rhombohedral Mg3 Mn1 Se2 Te2 (space group R3m, rhombohedral) by LDA+U (remark: not the ground state) => hole effective mass (harmonic mean over directions) 0.349 m_0, maximum site-projected spin moment 4.543 μB
tetragonal Cu2 Sr1 Te2 (space group I4/mmm, tetragonal), uniaxially strained by +1.2% along [100] by GGA-PBEsol => strain energy 0.895 meV/atom, axial stress under uniaxial loading (tensile positive) 1.073 GPa
Li2ScBS4 (space group I-4) by HSE06 hybrid DFT => calculated electronic band gap 3.44 eV
orthorhombic Al2 N3 Sc1 (space group Immm, orthorhombic) by r2SCAN meta-GGA => calculated electronic band gap 1.78 eV
tetragonal Al2 Pd1 V1 (space group P4/mmm, tetragonal) by r2SCAN meta-GGA => ρ_ph(300 K) in the ab plane 14.92 μΩ-cm, c-axis ρ_e-ph at 300 K 14.66 μΩ-cm, electron-phonon coupling constant λ 0.225, electronic mean free path at T = 300 K 8.486 nm
orthorhombic Al3 As1 N1 P1 (space group Imm2, orthorhombic) by WC => conduction-band effective mass 0.16 m_0
cubic Nb1 Sn1 Ti2 (space group Fm-3m, cubic) by DFT-LDA => density of states N(E) averaged over approximately E_F ± 0.2 eV 0.739 states/eV per atom, average v_F 3.409 10⁵ m/s
orthorhombic Ge1 Hf1 O8 Si2 (space group Cmmm, orthorhombic) by TASK (remark: doubtful) => conduction-band effective mass 0.71 m_0